Calculations on arsenic replacing silicon (next to 1 Mo, 5 Si and 4 W) in HfW2MoSi8 (hafnium tungsten molybdenum silicide) (Fmmm, no. 69) (substitution level 1/16) with rMS-RPBEl (remark: doubtful: it includes the strain energy of another functional's geometry) yield an energy of substitution of 0.49 eV.
Calculations on Ti substituting for Mo in Mo2C (P-31m) (1 in 18) with TM (remark: doubtful: it includes the strain energy of another functional's geometry) yield an energy of substitution of -1.41 eV.
Calculations on TiMn2Co6As6 (titanium manganese cobalt arsenide) (R-3, no. 148) with PBEsol+DMFT yield a calculated energy gap of 0.00 eV.
With rSCAN, we obtain for cadmium replacing magnesium in MgPt5As (magnesium platinum arsenide) (P4/mmm, no. 123) (substitution level 1/4) a D(E) averaged from about 0.4 eV below to about 0.4 eV above EF of 0.424 states/eV per atom.
With r²SCAN+SOC, we obtain for a neutral Pt vacancy (next to 4 Hf and 8 Pt) in ScHfPt6 (P4/mmm) (32-atom cell) (remark: doubtful) a D(E) averaged from about 0.4 eV below to about 0.4 eV above EF of 0.431 states/eV per atom.
Calculations on intermetallic VPd2Ag (Cmmm, no. 65) with BEEF-vdW yield a V/N of 15.7 Å^3/atom.
With optB88-vdW, we obtain for a neutral aluminum vacancy defect (next to 2 N) in Ga3Al3NAs5 (Pm, no. 6) (24-atom host supercell) a D(E) averaged from about 0.4 eV below to about 0.4 eV above EF of 0.249 states/eV per atom.
Calculations on selenium replacing phosphorus in Ba4P2S (I4_1/amd, no. 141) (substitution level 1/8) with r2SCAN yield a unit-cell edge length a of 9.444 angstrom, a c lattice constant of 13.36 angstrom, an average distance from the impurity site to the 6 nearest atoms of 3.287 angstrom and a relative change in mean atomic volume of 0.223 %.
Calculations on Cs3KS2 (cesium potassium sulfide) (P-4m2, no. 115) with HSE06 yield a calculated largest spacing between adjacent energy levels near the Fermi level of 2.763 eV and a calculated gap between the highest occupied and lowest unoccupied levels of 2.763 eV.
Calculations on zinc replacing aluminum (8-fold site) in intermetallic RuRh2Al3 (P4/mmm, no. 123) (substitution level 1/12) with HSEsol yield a D(E) averaged from about 0.4 eV below to about 0.4 eV above EF of 0.213 states/eV per atom.
In experiments on bulk GaSb (F-43m), the band gap is 0.68 eV (300 K). With HSE12s, we obtain for gallium(III) antimonide(11-20) (R-3m, no. 166) (film 8.7 angstroms in thickness) a calculated lowest direct bandgap of 1.147 eV.
Calculations on neutral antisite tellurium on the bromine sublattice in SbTeBr (C2/m, no. 12) (36-atom supercell, referenced to the pure elements) with rVV10 yield an E_form of 1.55 eV.